Calculated properties

Formula; System; Theory; Remark; Proportion of Xe 5p character in the vertically ionised molecular orbital [%]; Proportion of F 2p character in the vertically ionised molecular orbital [%]; √⟨r²⟩ of the orbital emptied upon vertical ionization [Å]
gaseous XeF3; name: xenon trifluoride; ωB97M-V//ωB97X-D3(BJ); spin-contaminated; 55; 42; 1.7